{"formula": "Ag3PSe4", "sg": "Pmn21", "case": "Nb substituting for Ag (site 2 of 2), 1 in 12", "xc": "DFT (PBEsol)", "energy of substitution [eV]": 0.07}
{"formula": "Mo3VSe8", "sg": "P-6m2", "case": "Ga substituting for Mo (site 2 of 2), 1 in 9", "xc": "r2SCAN meta-GGA", "remark": "doubtful: it includes the strain energy of another functional's geometry", "energy of substitution [eV]": 3.89}
{"formula": "pyrite-type SnO2", "case": "substitutional tantalum on the tin site, substituted fraction x = 1/8", "xc": "r2SCAN meta-GGA", "energy of substitution [eV]": -2.80}
{"formula": "Al5N4As", "sg": "Cm", "case": "substitutional tin on the aluminum site (next to 4 N), substituted fraction x = 1/15", "xc": "r²SCAN+SOC", "remark": "doubtful: it includes the strain energy of another functional's geometry", "energy of substitution [eV]": 4.57}
{"formula": "Li2HgSnTe4", "sg": "I-42m", "case": "Pb substituting for Sn, 1 in 4", "xc": "SCAN", "remark": "doubtful: it includes the strain energy of another functional's geometry", "energy of substitution [eV]": 0.44}
{"formula": "V4GaC2", "sg": "Cmcm", "case": "substitutional indium on the gallium site, substituted fraction x = 1/6", "xc": "DFT-LDA", "remark": "doubtful: it includes the strain energy of another functional's geometry", "energy of substitution [eV]": 1.60}
{"formula": "PtPd12In3", "sg": "P4/mmm", "case": "Hg substituting for In (site 1 of 2), 1 in 6", "xc": "r2SCAN meta-GGA", "energy of substitution [eV]": 1.33}
{"formula": "Pd2Sn4Sb", "sg": "R-3m", "case": "substitutional silver on the palladium site, substituted fraction x = 1/8", "xc": "r²SCAN+rVV10", "energy of substitution [eV]": 1.33}
{"formula": "epsilon-Fe5Al8", "case": "substitutional silver on the iron site (13-fold site), substituted fraction x = 1/10", "xc": "DFT-LDA", "remark": "doubtful: it includes the strain energy of another functional's geometry", "energy of substitution [eV]": 0.91}
{"formula": "HfNiAuAl", "sg": "P-3m1", "case": "substitutional scandium on the hafnium site, substituted fraction x = 1/8", "xc": "optB88-vdW", "remark": "doubtful: it includes the strain energy of another functional's geometry", "energy of substitution [eV]": -0.42}
{"formula": "Ga6TeSe2S3", "sg": "P3m1", "case": "substitutional mercury on the gallium site (site 3 of 6), substituted fraction x = 1/18", "xc": "HSE06+D3(BJ)", "remark": "doubtful: it includes the strain energy of another functional's geometry", "energy of substitution [eV]": 1.50}
{"formula": "B2 CoFe", "sg": "Pm-3m", "case": "substitutional lead on the iron site, substituted fraction x = 1/16", "xc": "PET-OMat-S (machine-learned potential)", "energy of substitution [eV]": 1.96}